Computed values

| Compound | Case | Theory | Remark | C_Q(¹⁷O) [MHz] | ηQ |
|---|---|---|---|---|---|
| amorphous InGaZnO4 | O atom (bonded to 3 In and 1 Zn; 3.14 Å from the defect) at an O vacancy holding one H (charge +1; as H on metal; the missing O was bonded to 2 In and 1 Zn; nearest metals In at 2.0 Å, In at 2.2 Å, Zn at 2.6 Å, Ga at 3.4 Å and Ga at 3.6 Å) | r²SCAN | such values missed their lab check; a learned potential made the glass; includes a lasting rearrangement of the glass | -0.97 | 0.21 |